barium tin titanium oxide (Ba2SnTiO6) (Fm-3m, #225), under uniaxial strain of +2% in the [001] direction, other dimensions fixed
functional: MACE-MPA-0 (machine-learned potential)
energy relative to the unstrained cell: 4.043 meV/atom
uniaxial stress, positive in tension: 4.527 GPa

cubic Rb3Bi (Fm-3m), +1.5% uniaxial strain along [111], other dimensions held
functional: SCAN
energy relative to the unstrained cell: 0.787 meV/atom
uniaxial stress, positive in tension: 0.382 GPa